Calculated properties

Q: What does r2SCAN+rVV10 shifted to the HSE06 gap give for FrK3H4 (I4/mmm)?
A: The static refractive index n(0) is 1.66, the clamped-ion dielectric permittivity ε(∞) is 2.74, the refractive index at 589 nm is 1.71, the Δn (long-wavelength limit) is 0.013, the Δn at 589 nm is 0.015 and the Abbe's number is 16.

Task: estimate the r2SCAN+rVV10 shifted to the HSE06 gap result for LiGeBr3 (R3c).
Answer: static refractive index n(0) 2.10, clamped-ion dielectric permittivity ε(∞) 4.40, refractive index at 589 nm 2.20, Δn (long-wavelength limit) 0.026, Δn at 589 nm 0.033 and Abbe's number 15

Q: What does r2SCAN+rVV10 shifted to the HSE06 gap give for C₁₄H₁₀N₆O₄Zn (No. 9)?
A: The static refractive index n(0) is 1.75, the clamped-ion dielectric permittivity ε(∞) is 3.06, the refractive index at 589 nm is 1.80, the Δn (long-wavelength limit) is 0.157, the Δn at 589 nm is 0.174 and the Abbe's number is 21.

Q: What does r2SCAN+U shifted to the HSE06 gap give for BeVSi2O6 (C2/c)?
A: The static refractive index n(0) is 1.69, the clamped-ion dielectric permittivity ε(∞) is 2.85, the refractive index at 589 nm is 1.70, the Δn (long-wavelength limit) is 0.024, the Δn at 589 nm is 0.025 and the Abbe's number is 64.

Q: What does r2SCAN shifted to the HSE06 gap give for Na₃NbOF₆ (No. 19)?
A: The static refractive index n(0) is 1.54, the clamped-ion dielectric permittivity ε(∞) is 2.39, the refractive index at 589 nm is 1.56, the Δn (long-wavelength limit) is 0.100, the Δn at 589 nm is 0.108 and the Abbe's number is 54.

Task: estimate the r2SCAN+rVV10 shifted to the HSE06 gap result for RbYPo₂ (No. 166).
Answer: static refractive index n(0) 2.65, clamped-ion dielectric permittivity ε(∞) 7.00, refractive index at 589 nm 3.14, Δn (long-wavelength limit) 0.183, Δn at 589 nm 0.442 and energy at which direct absorption first reaches 1 per micrometre 2.49 eV

Q: What does r2SCAN shifted to the HSE06 gap give for RaCa2MgSi2O8 (P-3)?
A: The static refractive index n(0) is 1.75, the clamped-ion dielectric permittivity ε(∞) is 3.07, the refractive index at 589 nm is 1.77, the Δn (long-wavelength limit) is 0.026, the Δn at 589 nm is 0.027 and the Abbe's number is 62.

Task: estimate the r2SCAN shifted to the HSE06 gap result for langbeinite-type Rb₂Cd₂Be₃F₁₂.
Answer: static refractive index n(0) 1.41, clamped-ion dielectric permittivity ε(∞) 1.98, refractive index at 589 nm 1.41, Abbe's number 100, energy at which direct absorption first reaches 1 per micrometre 8.16 eV and theoretical absorption onset relative to the band gap 0.59 eV

Task: estimate the r2SCAN shifted to the HSE06 gap result for BaAg₂O₄ (No. 88).
Answer: static refractive index n(0) 2.49, clamped-ion dielectric permittivity ε(∞) 6.22, refractive index at 589 nm 2.76, Δn (long-wavelength limit) 0.404, Δn at 589 nm 0.534 and energy at which direct absorption first reaches 1 per micrometre 2.52 eV

Task: estimate the r2SCAN shifted to the HSE06 gap result for Gd(SO₄)Cl (No. 14).
Answer: static refractive index n(0) 1.72, clamped-ion dielectric permittivity ε(∞) 2.95, refractive index at 589 nm 1.73, Δn (long-wavelength limit) 0.024, Δn at 589 nm 0.026 and Abbe's number 71

Q: What does r2SCAN shifted to the HSE06 gap give for BiGaSnO5 (C2/c)?
A: The static refractive index n(0) is 2.13, the clamped-ion dielectric permittivity ε(∞) is 4.52, the refractive index at 589 nm is 2.20, the Δn (long-wavelength limit) is 0.075, the Δn at 589 nm is 0.071 and the Abbe's number is 20.

Q: What does r2SCAN shifted to the HSE06 gap give for alpha-AgSbS₂ (No. 15)?
A: The static refractive index n(0) is 2.85, the clamped-ion dielectric permittivity ε(∞) is 8.15, the refractive index at 589 nm is 3.27, the Δn (long-wavelength limit) is 0.243, the Δn at 589 nm is 0.480 and the energy at which direct absorption first reaches 1 per micrometre is 2.31 eV.
Measurements on it find a size of the birefringence of 0.45 (miargyrite, at 589 nm).

Task: estimate the r2SCAN+rVV10 shifted to the HSE06 gap result for Cs₂GeI₂Br₂ (No. 139).
Answer: static refractive index n(0) 2.22, clamped-ion dielectric permittivity ε(∞) 4.92, refractive index at 589 nm 2.40, Δn (long-wavelength limit) 0.130, Δn at 589 nm 0.206 and energy at which direct absorption first reaches 1 per micrometre 1.76 eV

Q: What does r2SCAN+rVV10 shifted to the HSE06 gap give for C₁₁H₁₁N₃O (No. 2)?
A: The static refractive index n(0) is 1.76, the clamped-ion dielectric permittivity ε(∞) is 3.09, the refractive index at 589 nm is 1.80, the Δn (long-wavelength limit) is 0.256, the Δn at 589 nm is 0.285 and the Abbe's number is 25.

Task: estimate the r2SCAN+rVV10 shifted to the HSE06 gap result for C₈H₁₄CuN₄O₆ (No. 4).
Answer: static refractive index n(0) 1.62, clamped-ion dielectric permittivity ε(∞) 2.62, refractive index at 589 nm 1.64, Δn (long-wavelength limit) 0.194, Δn at 589 nm 0.206 and Abbe's number 57

Task: estimate the r2SCAN+rVV10 shifted to the HSE06 gap result for CsRbOsO₄ (No. 82).
Answer: static refractive index n(0) 1.75, clamped-ion dielectric permittivity ε(∞) 3.08, refractive index at 589 nm 1.81, Δn (long-wavelength limit) 0.213, Δn at 589 nm 0.248 and Abbe's number 14

Q: What does r2SCAN shifted to the HSE06 gap give for cubic Sr2Si (Fm-3m)?
A: The static refractive index n(0) is 3.13, the clamped-ion dielectric permittivity ε(∞) is 9.80, the refractive index at 589 nm is 3.79, the energy at which direct absorption first reaches 1 per micrometre is 0.78 eV, the theoretical absorption onset relative to the band gap is 0.01 eV and the energy at which direct absorption first reaches 10 per micrometre is 2.08 eV.

Task: estimate the r2SCAN shifted to the HSE06 gap result for Ag₂Se₂O₇ (No. 2).
Answer: static refractive index n(0) 1.92, clamped-ion dielectric permittivity ε(∞) 3.71, refractive index at 589 nm 1.98, Δn (long-wavelength limit) 0.021, Δn at 589 nm 0.027 and energy at which direct absorption first reaches 1 per micrometre 3.17 eV

Q: What does r2SCAN shifted to the HSE06 gap give for ErBiW₂O₉ (No. 62)?
A: The static refractive index n(0) is 2.17, the clamped-ion dielectric permittivity ε(∞) is 4.69, the refractive index at 589 nm is 2.23, the Δn (long-wavelength limit) is 0.090, the Δn at 589 nm is 0.102 and the Abbe's number is 26.

Task: estimate the r2SCAN shifted to the HSE06 gap result for AcMg₂NbN₄ (No. 31).
Answer: static refractive index n(0) 2.37, clamped-ion dielectric permittivity ε(∞) 5.62, refractive index at 589 nm 2.47, Δn (long-wavelength limit) 0.057, Δn at 589 nm 0.063 and Abbe's number 18

Q: What does r2SCAN shifted to the HSE06 gap give for CsH₃ (No. 63)?
A: The static refractive index n(0) is 1.63, the clamped-ion dielectric permittivity ε(∞) is 2.66, the refractive index at 589 nm is 1.68, the Δn (long-wavelength limit) is 0.106, the Δn at 589 nm is 0.129 and the Abbe's number is 16.

Q: What does r2SCAN+rVV10 shifted to the HSE06 gap give for Rb3KAg2Sb2 (Pm)?
A: The static refractive index n(0) is 2.60, the clamped-ion dielectric permittivity ε(∞) is 6.74, the refractive index at 589 nm is 3.29, the Δn (long-wavelength limit) is 0.437, the Δn at 589 nm is 0.802 and the energy at which direct absorption first reaches 1 per micrometre is 2.24 eV.

Task: estimate the r2SCAN shifted to the HSE06 gap result for Li₄PtTiO₆ (No. 5).
Answer: static refractive index n(0) 2.17, clamped-ion dielectric permittivity ε(∞) 4.71, refractive index at 589 nm 2.24, Δn (long-wavelength limit) 0.150, Δn at 589 nm 0.175 and Abbe's number 22

Task: estimate the r2SCAN shifted to the HSE06 gap result for Gd₂VO₄(PO₄) (No. 119).
Answer: static refractive index n(0) 1.91, clamped-ion dielectric permittivity ε(∞) 3.65, refractive index at 589 nm 1.95, Δn (long-wavelength limit) 0.130, Δn at 589 nm 0.140 and Abbe's number 36

Q: What does r2SCAN+rVV10 shifted to the HSE06 gap give for RbNaAg2Se2 (P-3m1)?
A: The static refractive index n(0) is 2.55, the clamped-ion dielectric permittivity ε(∞) is 6.51, the refractive index at 589 nm is 2.68, the Δn (long-wavelength limit) is 0.481, the Δn at 589 nm is 0.398 and the energy at which direct absorption first reaches 1 per micrometre is 1.04 eV.

Q: What does r2SCAN+rVV10 shifted to the HSE06 gap give for La2I5Cl (Pm)?
A: The static refractive index n(0) is 2.21, the clamped-ion dielectric permittivity ε(∞) is 4.88, the refractive index at 589 nm is 2.32, the Δn (long-wavelength limit) is 0.078, the Δn at 589 nm is 0.091 and the Abbe's number is 15.

Q: What does r2SCAN+rVV10 shifted to the HSE06 gap give for BaAu₂Se₂ (No. 141)?
A: The static refractive index n(0) is 2.52, the clamped-ion dielectric permittivity ε(∞) is 6.37, the refractive index at 589 nm is 2.74, the Δn (long-wavelength limit) is 0.127, the Δn at 589 nm is 0.215 and the energy at which direct absorption first reaches 1 per micrometre is 2.29 eV.

Task: estimate the r2SCAN shifted to the HSE06 gap result for YMg₂Cr₃S₈ (No. 166).
Answer: static refractive index n(0) 2.48, clamped-ion dielectric permittivity ε(∞) 6.17, refractive index at 589 nm 2.67, Δn (long-wavelength limit) 0.064, Δn at 589 nm 0.090 and energy at which direct absorption first reaches 1 per micrometre 2.78 eV

Task: estimate the r2SCAN shifted to the HSE06 gap result for EuY₂F₈ (No. 8).
Answer: static refractive index n(0) 1.55, clamped-ion dielectric permittivity ε(∞) 2.41, refractive index at 589 nm 1.57, Δn (long-wavelength limit) 0.021, Δn at 589 nm 0.021 and Abbe's number 62

Q: What does r2SCAN shifted to the HSE06 gap give for BaSc(BO₃)₂ (No. 15)?
A: The static refractive index n(0) is 2.81, the clamped-ion dielectric permittivity ε(∞) is 7.87, the refractive index at 589 nm is 1.27, the Δn (long-wavelength limit) is 1.718, the Δn at 589 nm is 0.629 and the energy at which direct absorption first reaches 1 per micrometre is 0.65 eV.

Q: What does r2SCAN shifted to the HSE06 gap give for Ba₂SrO₃ (No. 164)?
A: The static refractive index n(0) is 1.90, the clamped-ion dielectric permittivity ε(∞) is 3.60, the refractive index at 589 nm is 1.94, the Δn (long-wavelength limit) is 0.001, the Δn at 589 nm is 0.002 and the Abbe's number is 29.

Task: estimate the r2SCAN shifted to the HSE06 gap result for CdC2O4 (P21/c).
Answer: static refractive index n(0) 1.72, clamped-ion dielectric permittivity ε(∞) 2.95, refractive index at 589 nm 1.74, Δn (long-wavelength limit) 0.296, Δn at 589 nm 0.311 and Abbe's number 46